Simulation summary

Q: What does PBEsol give for the band of the Ga-O stretch of OH bonded to Ga (one mode per cell) at the reacting site before the step O-SnMe3* + H2O → O-SnMe2(OH)* + CH4 (earlier: SnMe4 binds at O-H and loses Me as CH4) on amorphous InGaZnO₄ with a surface OH density of 6.9 nm⁻² (simulation cell of 1.2 nm²) (remark: not checked against measurements; one small patch, and a learned potential made the glass; rough, from few k-points)?
A: The total in-plane IR intensity per cell (both components added) is 37 km/mol.

Q: What does HSE06 ΔSCF on r2SCAN geometries give for an In atom (with a share of the trapped electrons; neighbours O at 2.16, 2.21, 2.22, 2.30 and 2.38 Å; nearest metal Ga at 2.72 Å; 2.41 Å from the defect) at an O vacancy (charge 0; the missing O was bonded to 2 In and 1 Ga; nearest metals Ga at 1.5 Å, In at 2.4 Å, In at 2.5 Å, Zn at 2.9 Å and Ga at 2.9 Å) in amorphous 2:3:1 indium-gallium-zinc oxide (remark: not checked against measurements; a learned potential made the glass)?
A: The ΔBE(In 3d) relative to the In mean in the defect-free film is -0.83 eV.

Q: What does PBEsol on HSE06 geometries give for a platinum atom occupying an aluminum lattice site in aluminum nitride (charge -1, spin 1, about Cs symmetry, nucleus: Al with 4 N at 1.82 to 1.90 Å, 3.04 Å from the atom with the most spin, mean of 2 alike)?
A: The ²⁷Al CQ is -5.03 MHz and the spin density integrated over the atom's Voronoi cell is 0.015 electrons.

Task: estimate the optB88-vdW//rev-vdW-DF2 result for the reaction Ni(dmap)* + H* → Ni* + Hdmap* on Ni/Si-terminated NiSi(010) (axes b < a < c) (Hdmap: 1-dimethylamino-2-propanol, dmap: 1-dimethylamino-2-propoxide) (remark: the same calculation in rev-vdW-DF2 missed its lab check; only an estimate, as no saddle converged).
Answer: barrier height from the separately adsorbed reactants 1.81 eV

Q: What does r2SCAN+rVV10 give for the ligand transfer F* + CH3COOH → CH3COO* + HF, which hands CH3COO to a top Zn atom (originally bonded to 4 F and 1 O) on fluorinated w-ZnO(101̄0) (11.9 F/nm²) (cell area 1.34 nm²) (remark: the surface is metastable, as it has a lower form)?
A: The zero-point energy contribution to the activation energy from the adsorbed state is -0.03 eV, the zero-point correction to the apparent activation barrier, measured from the separated reactants is 0.00 eV, the zero-point vibrational energy correction to the adsorption energy before reaction is 0.03 eV and the ΔE_ZPE for the reaction, from isolated reactants to isolated products is -0.08 eV.

Task: estimate the r2SCAN result for Ta at the Σ5 (310)[001] symmetric tilt grain boundary of Ir (fcc) (sitting substitutionally on Ir positions, solute excess counted as 4.28 solute atoms per nm²).
Answer: closest Ta-Ir approach 2.64 angstrom, net atomic charge of the Ta solute from Bader analysis 1.79 e and normal expansion relative to the clean grain boundary 0.06 angstrom

Task: estimate the binary-encounter-Bethe (BEB) theory on G0W0 levels//ωB97X-D3(BJ) result for gaseous Hf(NMe2)3(OH) (name: tris(dimethylamido)(hydroxo)hafnium) (remark: not checked against measurements).
Answer: total electron-impact ionization cross section at 10 eV 1.05 Å², total electron-impact ionization cross section at 12 eV 2.48 Å², total electron-impact ionization cross section at 15 eV 5.78 Å², total electron-impact ionization cross section at 20 eV 13.2 Å², total electron-impact ionization cross section at 30 eV 23.5 Å² and total electron-impact ionization cross section at 50 eV 31.9 Å²

Q: What does r2SCAN on HSE06 geometries give for a defect pair of a zinc atom occupying a gallium lattice site and a vacancy on the phosphorus sublattice in gallium phosphide (charge +1, spin 1/2, about C3v symmetry, nucleus: Ga with 4 P at 2.36 to 2.39 Å, 3.7 Å from the atom with the most spin, mean of 3 alike) (remark: this charge is never the stable one)?
A: The spin density integrated over the atom's Voronoi cell is 0.008 electrons.

Task: estimate the optB88-vdW//rev-vdW-DF2 result for the reaction Zr(CH3O)(MeCp)2(CH2)* → Zr(CH3O)(MeCp)2* + CH2* on Al-terminated D023-ZrAl3(110) (remark: this method puts whole depositions too far uphill).
Answer: reaction energy at infinite separation of the adsorbed species -0.25 eV

Q: What does PBEsol give for the band of the antisymmetric N-H stretch of NH2 bonded to Si (2 modes per cell) at the reacting site before the step N-H* + Hf(NEtMe)4 → N-Hf(NEtMe)3* + HNEtMe on Si(100)-(2×1) with 0.5 ML NH₂ and 0.5 ML H (one of each on every dimer, NH₂ all on one side of the row) (simulation cell of 1.2 nm²) (remark: not checked against measurements)?
A: The IR intensity per cell with the field normal to the surface is 1.6 km/mol.

Task: estimate the r2SCAN ΔSCF result for a defect pair of beryllium on a lattice site and magnesium on a lattice site in diamond (carbon) (charge -2, atom: Be with 6 C at 1.61 to 1.95 Å and 1 Mg at 1.92 Å, part of the defect) (remark: such values missed their lab check, which had only other elements; one k-point can split like atoms by about 0.3 eV; functionals differ on Be's initial-state shifts).
Answer: initial-state term of ΔEB(Be 1s) (reference: Be on the C site, defect charge -2) 4.22 eV and Be 1s XPS shift due to final-state effects (referenced to beryllium substituting for carbon in the -2 charge state) 0.10 eV

Task: estimate the transition-state theory on r2SCAN+rVV10 result for the ligand transfer F* + BCl3 → Cl* + BFCl2, which hands Cl to a top Al atom (originally bonded to 2 O and 2 F; already with 1 Cl in place of as many F) on fluorinated α-Al2O3(0001), with 10.2 F per nm² (1.37 nm² cell) (remark: this method missed its lab check on barriers; a lower path may exist; the saddle may be that of another motion; the starting surface has a lower form).
Answer: log10 of the rate of passing over the activation barrier in s⁻¹ per available site, gas reactant at 1 Torr, 150 °C -23.7, log10 of the rate of passing over the activation barrier in s⁻¹ per available site, gas reactant at 1 Torr, 250 °C -19.1, log10 of the rate of passing over the activation barrier in s⁻¹ per available site, gas reactant at 1 Torr, 350 °C -15.9, log10 k (k in s⁻¹) at 150 °C, starting from the adsorbed state -16.9, log10 k (k in s⁻¹) at 250 °C, starting from the adsorbed state -11.3 and log10 k (k in s⁻¹) at 350 °C, starting from the adsorbed state -7.5

Q: What does PBEsol on r2SCAN geometries give for vanadium interstitial migration in molybdenum mononitride [Pnma, orthorhombic] (b < c < a) (remark: not checked against measurements; the perfect host can distort, which makes this less sure)?
A: The activation energy for migration in the [010] direction is 3.10 eV, the activation energy for migration within the (001) plane is 3.29 eV, the migration barrier in all three dimensions is 3.53 eV and the highest saddle-point energy along the V diffusion path relative to bulk V is 7.85 eV.

Q: What does LAK on r2SCAN geometries give for an O atom (bonded to 2 In and 1 Ga; to 2 In and 2 Ga without the defect; 3.62 Å from the defect) at interstitial H (charge -1; as a hydroxyl; nearest metals Ga at 2.3 Å, Zn at 2.6 Å, In at 2.7 Å, Ga at 2.7 Å and Ga at 3.0 Å) in amorphous 3:2:1 indium-gallium-zinc oxide (remark: such values missed their lab check; a learned potential made the glass; it may ionize in a larger cell; metals trap two of the electrons, and in HSE06 such forms are almost never as stable as charge +1)?
A: The ¹⁷O C_Q is 3.69 MHz.

Task: estimate the HSE06-D3(BJ)//r2SCAN+rVV10 result for the reaction InCH3(g) → InCH3* (adsorption of a growth species) on H-covered InN(0001)-(2×2) surface with N adatoms (surface supercell of 1.30 nm²) (remark: not checked against measurements; a bond of the slab itself opens).
Answer: energy of the adsorbed system relative to the separated surface and adsorbate -2.25 eV

Q: What does CCSD(T)//PBE0-D3(BJ) give for the gas-phase reaction SiCl3(OAc) → SiCl3 + OAc (remark: not checked against measurements; the program warned about an electronic state)?
A: The bond dissociation enthalpy (BDE) at 298 K is 491.9 kJ mol⁻¹.

Task: estimate the PBEsol (partly with r2SCAN force constants) + T-matrix result for a chromium atom occupying an aluminum lattice site in aluminum arsenide (charge state -1, 4 unpaired electrons) (remark: not checked against measurements; the defect's scattering is probably a little low; a charged defect's resonance can depend on the cell's size; leaves out scattering by the defect's spin or reorientation; from a small supercell, whose images affect the defect strongly; sensitive to a small gap between the defect's levels).
Answer: lowest resonance frequency of phonon scattering from scattering phase shifts, sharp and broad resonances alike 1.5 THz

Q: What does PBEsol ΔSCF on r2SCAN+rVV10 geometries give for a Si atom (in C4H13N2Si; bonded to H and 2 N, and to N of the surface) of the adsorbed product of the step N-SiH2(NEt2)* + NH2 → N-SiH(NH2)(NEt2)* + H (earlier: SiH2(NEt2)2 binds at N-H and loses NEt2 as HNEt2) on β-Si3N4(0001) with 6.0 NH2 and 6.0 NH per nm² (coverage 0.67 per nm²) (remark: not checked against measurements; the product may have lower forms)?
A: The ΔEB(Si 2p3/2) referenced to Si bonded to 2 H and 2 N in gas-phase SiH2(NEt2)2 is -1.06 eV.

Q: What does ωB97X-D3(BJ) give for the transition state of the gas-phase protolysis ReCl5 + CH3CH(CH3)OH → Re(CH3CH(CH3)O)Cl4 + HCl (triplet path)?
A: The length of the forming H–Cl bond is 1.44 angstrom and the MBO of the forming H–Cl bond is 0.67.

Task: estimate the DD-PBE0 on HSE06 geometries result for C on B's site next to a vacancy of B in BN [F-43m] (charge -1, spin 1/2, about Cs symmetry, nucleus: N with 3 B at 1.51 to 1.52 Å, with the most spin).
Answer: a_iso(¹⁴N) 53.2 MHz, axial part b of the ¹⁴N hyperfine interaction (A∥ = a_iso + 2b) 34.6 MHz, e²Qq/h (¹⁴N) 2.44 MHz and spin density integrated over the atom's Voronoi cell 0.647 electrons

Task: estimate the LAK on r2SCAN geometries result for an O atom (bonded to 1 In and 2 Ga at 1.84 to 2.21 Å) in amorphous indium gallium oxide with an atomic In:Ga ratio of 1:2 (defect-free, melt-quenched sample 5) (remark: such values missed their lab check; a learned potential made the glass).
Answer: ¹⁷O C_Q 5.77 MHz

Q: What does r2SCAN give for a defect pair of indium on a lattice site and a niobium vacancy in niobium (ground-state configuration along the migration path) (remark: a rival form or path lies close; the same calculation in PBEsol missed its lab check)?
A: The Ω_rel is -4.8 Å^3.

Task: estimate the HSE06 result for a regular Si-O bond near the interface of SiO2 on Ge(001) (1.8 Å into the amorphous SiO2 from interface 1, total charge 0, reaction: Si-O + H2 → Si-H + H-O) (remark: one path at one site in one model; may include a change elsewhere in the stack; not checked against measurements).
Answer: forward barrier height 2.37 eV, reverse activation energy 1.27 eV and energy of the final state relative to the initial state 1.10 eV

Q: What does BEEF-vdW + harmonic transition-state theory on rescaled rev-vdW-DF2 geometries and vibrations give for outward migration of atomic nitrogen at the silicon-terminated (011) surface of IrSi (lattice setting b < a < c, most weakly held atom of the N overlayer at 5.1 × 10¹⁴ atoms/cm² (4 per cell), the remaining atoms left on the surface, initial state the most stable site at depth 2.15–4.3 Å, final state the most stable site at depth ≤ 2.15 Å) (remark: not checked against measurements; the layer reconstructs the surface, and other reconstructions may be lower; a whole plane shifted sideways, so it may depend on the slab's size)?
A: The log10 k (k in s⁻¹) at 200 °C is -6.2, the log10 k (k in s⁻¹) at 300 °C is -2.8 and the log10 k (k in s⁻¹) at 400 °C is -0.4.